[PET-OMAD-S (machine-learned potential)] K₄AuI₂Cl (space group Cmmm): E − E(P-1 ordering) = 6.321 meV per atom
[HSE06+D3] Sn₂S₃Se (space group Pm): E − E(P-1 ordering) = 2.186 meV per atom